Calculated properties

Calculations on Pb3SnS3I2 (No. 156) with HSE06 yield a calculated electronic band gap of 1.17 eV.
With r2SCAN, we obtain for WMo4Te4Se6 (Cm) a calculated electronic band gap of 1.17 eV.
With PBEsol, we obtain for Lu2OsAu (No. 225) a calculated electronic band gap of 0.00 eV.
With HSE06, we obtain for ordered HgTe0.75Se0.25 (No. 215) a calculated electronic band gap of 0.00 eV.
Experiment gives Li2ZnSiS4 (orthorhombic) a band gap of 3.9 eV. With G0W0 with spin-orbit coupling, we obtain for Li2ZnSiS4 (Pmn21) a calculated electronic band gap of 4.88 eV.
With HSE06, we obtain for Zn5Te4I2 (No. 115) a calculated electronic band gap of 2.45 eV.
Calculations on Te2Se (No. 160) with HSE06+D3 yield a calculated electronic band gap of 0.69 eV.
Calculations on CsBi(SO4)2 (No. 147) with r2SCAN+rVV10 yield a calculated electronic band gap of 5.14 eV.